Simulation summary

B3LYP-D4/C-PCM run on the third intermediate in the aqueous cleavage of the B-O bond of B(OH)2-OSi(OH)3 (a cluster model of borosilicate glass) by HF, 1 further explicit water, etchant at 1 mol/L, associative path; at this point: adduct finished: B-O bond distance (bond to the leaving group) = 1.661 angstrom, d(B–F) of the new bond = 1.405 angstrom, angle of the new bond relative to the bond to the leaving group = 101 deg